Calculated properties

According to HSE06, F on O's site next to interstitial F in monoclinic ZrO2 (P21/c) (charge +1, spin 1/2, on the O site with 3 Zr at a mean 2.09 Å, about C1 symmetry, nucleus: Zr with 7 O at 2.06 to 2.32 Å and 1 F at 2.18 Å, 2.24 Å from the atom with the most spin) (remark: the isotropic part is numerically unsure by about 3 MHz; the isotropic part lacks core polarization) has a ⁹¹Zr isotropic hyperfine coupling constant of 3.04 MHz. According to DD-PBE0 on HSE06 geometries, a H interstitial neighboring Al replacing Si in tetragonal ZrSiO4 (I4_1/amd) (charge +1, spin 1/2, about C1 symmetry, nucleus: Zr with 8 O at 2.06 to 2.32 Å, 2.23 Å from the atom with the most spin) (remark: the isotropic part is numerically unsure by about 3 MHz; the isotropic part lacks core polarization) has a ⁹¹Zr isotropic hyperfine coupling constant of 8.22 MHz. According to HSE06, Si replacing Hf neighboring La replacing Hf in HfZrO4 (Pc) (polar orthorhombic phase, Hf and Zr in alternate (001) planes, charge 0, spin 1/2, about C1 symmetry, nucleus: Zr with 7 O at 2.05 to 2.26 Å, 2.26 Å from the atom with the most spin) (remark: a lower, rearranged state exists; the isotropic part is numerically unsure by about 3 MHz; the isotropic part lacks core polarization) has a ⁹¹Zr isotropic hyperfine coupling constant of 11.7 MHz. At the PBEsol on HSE06 geometries level, Mg on Al's site next to Zr on Al's site in wurtzite AlN (P63mc) (charge -1, spin 1/2, about Cs symmetry, nucleus: Zr with 5 N at 1.99 to 2.73 Å, part of the defect and with the most spin) (remark: hardly checked against measurements for such a metal; much of the isotropic part may be the PAW potential's error; the isotropic part is numerically unsure by about 3 MHz; the orbital term is left out, and may be large; the isotropic part lacks core polarization) shows a ⁹¹Zr isotropic hyperfine coupling constant of 70.0 MHz.